Computed values

According to r2SCAN, an extra Cu atom in amorphous Y2O3 (charge +1, Fermi level at mid-gap, mean over cells' lowest sites) (remark: not checked against measurements; a learned potential made the glass; the glass settled further in some cells) has a heat of solution relative to bulk Cu of 0.28 eV and an incorporation energy relative to an isolated Cu atom of -3.62 eV.
According to rev-vdW-DF2 on r2SCAN+rVV10 geometries, one CO2 molecule in low-density SiO₂ glass (site of lowest insertion energy in one supercell, nearest atom of the unperturbed glass 3.18 Å from its center, tightest contact O–O 2.97 Å) (remark: not checked against measurements; the glass is a bond-switching model) has an incorporation energy relative to the isolated gas species (negative if bound) of -0.42 eV.
At the PBE0-D3(BJ) on r2SCAN+rVV10 geometries level, one CH4 molecule in PSG with a 1:8 P:Si atomic ratio (modeled as Si₃₂P₄O₇₄) (most stable site in a single supercell, center 2.77 Å from the nearest unperturbed host atom, shortest guest–host distance d(H–O) = 2.48 Å) (remark: not checked against measurements; the glass is a bond-switching model) shows an incorporation energy relative to the isolated gas species (negative if bound) of -0.10 eV.
According to PBEsol on r2SCAN geometries, an added Co atom in a-Si₃N₄ (total charge -1, EF halfway between the band edges, sample mean over cells with the metal at each cell's lowest-energy site) (remark: not checked against measurements; a learned potential made the glass; the guest binds to a flaw of the glass in some cells; this method may prefer other sites) has a heat of solution relative to bulk Co of 2.10 eV and an incorporation energy relative to an isolated Co atom of -3.72 eV.
According to PBEsol on rescaled r2SCAN geometries, the bound C–vacancy pair, with the vacancy on the Al site, in gold dialuminide (Fm3̄m, cubic) (C next to 4 Al and 1 Au, host Au displaced off the lattice sites, including the vacancy's formation, C taken from CH4 with release of H2, removed Al referred to the pure element) (remark: not checked against measurements) has a solution energy E_sol excluding zero-point energy of 5.09 eV and a dissolution energy with r2SCAN zero-point correction of 4.51 eV.
According to r2SCAN+rVV10 on r2SCAN geometries, an added Cs atom in a-SiO₂ (total charge +1, EF halfway between the band edges, sample mean over cells with the metal at each cell's lowest-energy site) (remark: not checked against measurements; a learned potential made the glass) has a heat of solution relative to bulk Cs of -2.96 eV and an incorporation energy relative to an isolated Cs atom of -3.73 eV.
At the r2SCAN level, a Fᵢ center in titanium disilicide (Cmcm, orthorhombic) (most favorable position, F surrounded by 1 Si and 2 Ti atoms, with respect to F in gaseous F₂) (remark: not checked against measurements) shows a solution energy E_sol excluding zero-point energy of 0.35 eV and a zero-point-corrected energy of solution ΔE_sol of 0.39 eV.
At the RPBE on rescaled r2SCAN geometries level, the bound O–vacancy pair, with the vacancy on the Ta site, in tantalum(III) nitride (P6̄2m, hexagonal) (lowest-energy Ta site, O coordinated by 3 Ta and 6 N, vacancy formation energy included, O referenced to O₂ gas and Ta to the pure element) (remark: not checked against measurements) shows a solution energy E_sol excluding zero-point energy of 0.50 eV and a dissolution energy with r2SCAN zero-point correction of 0.57 eV.
According to PBEsol on r2SCAN geometries, a Snᵢ center in tantalum heminitride (P3̄1m, trigonal) (remark: not checked against measurements) has a heat of solution of Sn from bulk tin of 9.02 eV.
At the PBE0-D3(BJ) on r2SCAN+rVV10 geometries level, one He atom in methyl-terminated OSG (SiCOH) with Me/Si = 1.0 (Si₂₂C₂₂O₃₃H₆₆ cell) (most stable site in a single supercell, center 2.59 Å from the nearest unperturbed host atom, shortest guest–host distance d(He–H) = 2.63 Å) (remark: not checked against measurements; the glass is a bond-switching model) shows an incorporation energy relative to the isolated gas species (negative if bound) of -0.03 eV.
According to r2SCAN+rVV10 on r2SCAN geometries, an added Ru atom in a-Y₂Si₂O₇ (total charge +2, EF halfway between the band edges, sample mean over cells with the metal at each cell's lowest-energy site) (remark: not checked against measurements; a learned potential made the glass) has a heat of solution relative to bulk Ru of 3.11 eV and an incorporation energy relative to an isolated Ru atom of -3.56 eV.
According to RPBE on r2SCAN geometries, an added Ti atom in a-Ru₈₀P₂₀ (optimized from starting points in the largest free-volume pockets, avg. over sites) (remark: not checked against measurements; a learned potential made the glass) has a heat of solution relative to bulk Ti of -1.01 eV.
At the RPBE level, N trapped at a vacancy in Fe (Im-3m) (ferromagnetic, N next to 5 Fe, including the vacancy's formation, N taken from N2 gas) (remark: not checked against measurements) shows a solution energy E_sol excluding zero-point energy of 1.62 eV and a zero-point-corrected energy of solution ΔE_sol of 1.64 eV.
At the PBEsol on r2SCAN geometries level, an extra La atom in amorphous Ga2O3 (charge +3, Fermi level at mid-gap, mean over cells' lowest sites) (remark: not checked against measurements; a learned potential made the glass) shows a heat of solution relative to bulk La of -7.16 eV and an incorporation energy relative to an isolated La atom of -11.91 eV.
At the r2SCAN level, an Au_C center in titanium(IV) carbide (Fm3̄m, cubic) (remark: not checked against measurements) shows a dissolution energy of Au with bulk Au and diamond as reference states of 4.84 eV.
According to r2SCAN on r2SCAN+rVV10 geometries, one Ar atom in hydrogenated amorphous silicon carbonitride (a-SiCN:H, 21 at.% H, Si₄₆N₃₂C₂₆H₂₈ cell) (most stable site in a single supercell, center 2.52 Å from the nearest unperturbed host atom, shortest guest–host distance d(Ar–H) = 2.58 Å) (remark: not checked against measurements; the glass is a bond-switching model) has an incorporation energy relative to the isolated gas species (negative if bound) of 0.06 eV.
According to r2SCAN, a Zr_Ti center in titanium trialuminide (I4/mmm, tetragonal) (rich limits from the elemental reference phases or the onset of spontaneous vacancy formation, neglecting secondary compound phases) (remark: not checked against measurements) has a defect formation energy of dissolved Zr, Ti-rich chemical potentials, bulk Zr reference of -0.07 eV and a defect formation energy of dissolved Zr, Al-rich chemical potentials, bulk Zr reference of -1.81 eV.
At the rev-vdW-DF2 on r2SCAN+rVV10 geometries level, one CO2 molecule in silicon (amorphous, hydrogenated, 10 at.% H, cell formula H₁₂Si₁₀₈) (most stable site in a single supercell, center 2.16 Å from the nearest unperturbed host atom, shortest guest–host distance d(C–H) = 2.29 Å) (remark: not checked against measurements; a learned potential made the glass; for the intact gas, which may also react with the glass) shows an incorporation energy relative to the isolated gas species (negative if bound) of -0.03 eV.
At the HSE06 on r2SCAN geometries level, an added K atom in a-Ga₂O₃ (total charge +1, EF halfway between the band edges, sample mean over cells with the metal at each cell's lowest-energy site) (remark: not checked against measurements; a learned potential made the glass) shows an incorporation energy relative to an isolated K atom of -3.84 eV.
According to PBEsol on r2SCAN geometries, a Mn_Co center in cobalt disilicide (Fm3̄m, cubic) (rich limits from the elemental reference phases or the onset of spontaneous vacancy formation, neglecting secondary compound phases) (remark: not checked against measurements) has a defect formation energy of dissolved Mn, Co-rich chemical potentials, bulk Mn reference of 1.51 eV and a defect formation energy of dissolved Mn, Si-rich chemical potentials, bulk Mn reference of -0.23 eV.
According to r2SCAN, an In_Si center in nickel monosilicide (Pnma, orthorhombic) (remark: not checked against measurements) has an E_sol(In), μ_In = E_bulk(In), μ_Si = E_bulk(Si) of 1.27 eV.
According to PBEsol on r2SCAN geometries, La on W's site in WSi2 (I4/mmm) (remark: not checked against measurements; may not be converged with the cell's size) has an E_sol(La), μ_La = E_bulk(La), μ_W = E_bulk(W) of 5.79 eV.
At the r2SCAN+rVV10 level, one Ne atom in amorphous Si3N4 (at one cell's lowest site, centred 2.35 Å from the nearest atom of the undisturbed glass, closest contact Ne to N 2.45 Å) (remark: not checked against measurements; a learned potential made the glass) shows an incorporation energy relative to the isolated gas species (negative if bound) of 0.53 eV and a change in zero-point energy on dissolution of 0.04 eV.
According to r2SCAN+rVV10 on rescaled r2SCAN geometries, a Heᵢ center in molybdenum (Im3̄m, cubic) (preferred site, He with 4 neighboring Mo, referenced to gas-phase He) (remark: not checked against measurements) has a solution energy E_sol excluding zero-point energy of 5.39 eV and a dissolution energy with r2SCAN zero-point correction of 5.48 eV.
According to RPBE on r2SCAN geometries, a Zn_Ru center in ruthenium monoaluminide (Pm3̄m, cubic) (rich limits from the elemental reference phases or the onset of spontaneous vacancy formation, neglecting secondary compound phases) (remark: not checked against measurements) has a defect formation energy of dissolved Zn, Ru-rich chemical potentials, bulk Zn reference of 0.45 eV and a defect formation energy of dissolved Zn, Al-rich chemical potentials, bulk Zn reference of -0.82 eV.
According to HSE06 on r2SCAN geometries, an excess Li atom in a SiC:H dielectric with 42% H (total charge +1, EF halfway between the band edges, sample mean over cells with the metal at each cell's lowest-energy site) (remark: not checked against measurements; the glass is a bond-switching model; the glass settled further in some cells) has an incorporation energy relative to an isolated Li atom of -1.52 eV.
At the optB86b-vdW on r2SCAN geometries level, a Wᵢ center in titanium carbosilicide (P6₃/mmc, hexagonal) (remark: not checked against measurements) shows a heat of solution of W from bulk tungsten of 2.83 eV.
At the optB86b-vdW on r2SCAN geometries level, a Ge_Mo center in moly disilicide (I4/mmm, tetragonal) (rich limits from the elemental reference phases or the onset of spontaneous vacancy formation, neglecting secondary compound phases) (remark: not checked against measurements; may not be converged with the cell's size) shows a defect formation energy of dissolved Ge, Mo-rich chemical potentials, bulk Ge reference of 5.44 eV and a defect formation energy of dissolved Ge, Si-rich chemical potentials, bulk Ge reference of 4.06 eV.
According to r2SCAN+rVV10, one H2O molecule in organosilicate glass (SiCOH) with two methyl groups to three Si (modelled as Si27C18O45H54) (at one cell's lowest site, centred 2.92 Å from the nearest atom of the undisturbed glass, closest contact H to O 2.07 Å) (remark: not checked against measurements; the glass is a bond-switching model) has an incorporation energy relative to the isolated gas species (negative if bound) of -0.47 eV and a change in zero-point energy on dissolution of 0.08 eV.
According to rev-vdW-DF2 on r2SCAN+rVV10 geometries, one NH3 molecule in amorphous silicon nitride with 20 at.% incorporated H (SiN:H, simulated as Si₄₄N₆₂H₂₆) (most stable site in a single supercell, center 2.23 Å from the nearest unperturbed host atom, shortest guest–host distance d(N–H) = 2.13 Å) (remark: not checked against measurements; the glass is a bond-switching model; for the intact gas, which may also react with the glass) has an incorporation energy relative to the isolated gas species (negative if bound) of -0.81 eV.
At the optB86b-vdW on r2SCAN geometries level, Cu on Nb's site in Nb (Im-3m) (remark: not checked against measurements) shows a heat of solution of Cu from bulk copper of 0.38 eV.
According to PBEsol on r2SCAN geometries, a Ru_C center in molybdenum hemicarbide (Pbcn, orthorhombic) (remark: not checked against measurements) has a dissolution energy of Ru with bulk Ru and diamond as reference states of 5.39 eV.